{"compound": "Au₅Bi₂Ge", "space_group": "Cm", "method": "r2SCAN", "g(EF) [per eV per atom]": 0.31}